formula  theory  remark  result
In2O3-ZnO glass (molar ratio 90.5:9.5)  r²SCAN+rVV10  a learned potential made the glass  average Z*(In) 3.24 e; average Z*(O) -2.16 e; average Z*(Zn) 2.19 e
amorphous Ge35Se38Te27  r²SCAN+rVV10  a learned potential made the glass  average Z*(Ge) 2.27 e; average Z*(Se) -1.56 e; average Z*(Te) -0.70 e
Sn12Ge35S53 glass (at.%)  r²SCAN+rVV10  a learned potential made the glass  average Z*(Ge) 2.23 e; average Z*(S) -2.14 e; average Z*(Sn) 3.04 e
SiO2–GeO2 glass (87 mol% SiO2, 13 mol% GeO2)  r²SCAN+rVV10  a learned potential made the glass; the cells have voids  average Z*(Ge) 3.14 e; average Z*(O) -1.61 e; average Z*(Si) 3.24 e